DFT results

| compound | space group | system | theory | result |
|---|---|---|---|---|
| Pt3AuZn2 | P4/mmm | - | r2SCAN+SOC | density of states N(E) averaged over approximately EF ± 0.4 eV 0.325 states/eV per atom |
| Ti2Mo2S5Se3 | P3m1 | shear strain of +3.38% between the [11-20] and [1-100] directions | rVV10 | density of states N(E) averaged over approximately EF ± 0.4 eV 0.303 states/eV per atom; energy difference ΔE with respect to the unstrained lattice 3.618 meV/atom; shear stress σs 1.731 GPa |
| Ag2Sn | Cmcm | - | hybrid DFT (HSE06) | density of states N(E) averaged over approximately EF ± 0.4 eV 0.239 states/eV per atom |
| Cu4Ge2SeSTe4 | Cm | - | hybrid DFT (HSE06) | density of states N(E) averaged over approximately EF ± 0.4 eV 0.162 states/eV per atom; formation energy referenced to the Imm2 phases of Cu2GeSeTe2 and Cu2GeSTe2 1.345 meV/atom |
| HfV2Rh9 | P-3m1 | - | r2SCAN+SOC | density of states N(E) averaged over approximately EF ± 0.4 eV 0.676 states/eV per atom |
| CuAgIn4Sn4 | Amm2 | - | DFT (PBEsol) | density of states N(E) averaged over approximately EF ± 0.4 eV 0.452 states/eV per atom; highest phonon frequency at q = 0 for the cell used in the calculation 131.7 cm⁻¹ |
| Ce2CuO4 | Cmce | - | DFT (PBEsol) | density of states N(E) averaged over approximately EF ± 0.4 eV 1.774 states/eV per atom; near-EF spin polarization 71.90 %; maximum spin magnetic moment on a single atom 0.636 μ_B |
| Y2ZrN3 | C2/m | - | WC | density of states N(E) averaged over approximately EF ± 0.4 eV 0.197 states/eV per atom |
| FeIn3 | P4_2/mnm | in the RuIn3 lattice | hybrid DFT (HSE06) | density of states N(E) averaged over approximately EF ± 0.4 eV 0.324 states/eV per atom; near-EF spin polarization 15.35 %; maximum spin magnetic moment on a single atom 2.949 μ_B |
| Ta4Nb | P-1 | - | AM05 | density of states N(E) averaged over approximately EF ± 0.4 eV 1.369 states/eV per atom |
| Ti8CO | Fm-3m | - | DFT (PBEsol) | density of states N(E) averaged over approximately EF ± 0.4 eV 1.026 states/eV per atom; GH 85.12 GPa; Hill Young's modulus EH 216.9 GPa; highest phonon frequency at q = 0 for the cell used in the calculation 655.9 cm⁻¹; formation energy referenced to the Pm-3m phases of Ti4O and Ti4C -24.72 meV/atom; isotropic Poisson ratio (VRH) 0.274 |
| NbV4Ge | Cmmm | - | hybrid DFT (HSE06) | density of states N(E) averaged over approximately EF ± 0.4 eV 0.647 states/eV per atom; GH 56.54 GPa; Hill Young's modulus EH 155.0 GPa; highest phonon frequency at q = 0 for the cell used in the calculation 322.1 cm⁻¹; formation energy referenced to the Cmmm phases of V5Ge and Nb5Ge 65.92 meV/atom; isotropic Poisson ratio (VRH) 0.371 |